First-principles data

Q: What does r²SCAN give for vacancy-mediated indium diffusion on the cobalt sublattice in CaF2-type cobalt disilicide (path: the lowest for long-range travel) (remark: not checked against measurements)?
A: The lowest eigenvalue of the saddle-point elastic dipole tensor relative to the orientation-averaged ground state (positive for lattice expansion) is 2.4 eV, the second-largest eigenvalue of the migration dipole tensor P_sad − ⟨Pgs⟩, ground state averaged over its orientations, positive sign for dilation is 6.4 eV and the maximum eigenvalue of the elastic dipole difference P_saddle − ⟨Pgs⟩, with ⟨ ⟩ the average over orientations (positive = expansive) is 11.7 eV.

Q: What does GGA-PBEsol give for the band of the bend of OH bonded to Si (mixed with the motion of the slab's own bonds; one mode per cell) at the reacting site before the step O-MoCl4* + H2O → O-MoCl3(OH)* + HCl (earlier: MoCl5 binds at O-H and loses Cl as HCl) on OH-terminated α-cristobalite SiO2(101) with 4.9 single Si-OH groups per nm² (cell area 1.6 nm²) (remark: such values missed their lab check in r2SCAN+rVV10)?
A: The harmonic wavenumber is 983 cm^-1.

Q: What does RPBE on rescaled rev-vdW-DF2 geometries give for the F_Si defect in the topmost plane of the Si-terminated (111) surface of NiSi2 (F moves off-site on relaxation) (remark: the same calculation in rev-vdW-DF2 missed its lab check on pure metals)?
A: The incorporation energy of F in place of Si (F supplied by gaseous HF minus ½ H2, displaced atom going to crystalline Si) is 1.10 eV and the ΔE_seg (this site minus the equivalent site at 4.6 Å depth) is -0.89 eV.

Task: estimate the GGA-PBEsol result for the band of the symmetric Si-C stretch of CH3 bonded to Si (one mode per cell) at the reacting site after the step Si-H* + SiMe3(NMe2) → Si-SiMe3* + HNMe2 on 4H-SiC(0001) with 1 ML of H atop the surface Si atoms (cell area 1.0 nm²) (remark: the product may have lower forms).
Answer: harmonic wavenumber 632 cm^-1